Q: What does PET-OMAD-S (machine-learned potential) give for V4Mo3 (space group R-3m)?
A: The average volume per atom is 13.9 Å³ per atom.

Q: What does DFT (r2SCAN) give for a (110) film of Sr3Zn2Sn4 (about 9 Å thick (on the ordered crystal's own axes), with Pb for the outermost Sn)?
A: The vacuum work function is 3.19 eV.

Task: estimate the DFT (PBEsol) result for Zr3Mn8Al (space group P3m1).
Answer: density of states N(E) averaged over approximately EF ± 0.4 eV 1.210 states/eV per atom, spin polarization around the Fermi energy 2.95 % and maximum local spin moment 0.711 μB

Task: estimate the DFT (r2SCAN) result for a neutral Xe interstitial in CaFeSbO5 (space group C2/c) (32-atom cell, from the pure elements).
Answer: formation energy 5.40 eV

Task: estimate the r²SCAN-L result for Au3Cu7 (space group C2/m) (remark: doubtful: it includes the strain energy of another functional's geometry).
Answer: ΔEf -0.01 eV/atom

Task: estimate the DFT (LDA) result for a Cu substitutional on Mn (CuMn) in MnCo3Se4 (space group P-43m) (substituted fraction x = 1/4) (remark: doubtful).
Answer: total spin moment ms of the cell 0.000 μB and maximum local spin moment 0.000 μB

Q: What does WC give for TiMnSb (space group P4/nmm)?
A: The lowest optical phonon frequency at Γ (imaginary shown as negative) is 101.6 cm^-1.

Task: estimate the DFT (PBEsol) result for a (100)-cut slab of EuTiO3Cl (approximately 9 Å thick, with Se on the outermost O sites).
Answer: ⟨dNN⟩ 2.130 angstrom, vertical height h between the lowest and highest atoms 11.13 angstrom and substituent–host NN distance in the slab 2.760 angstrom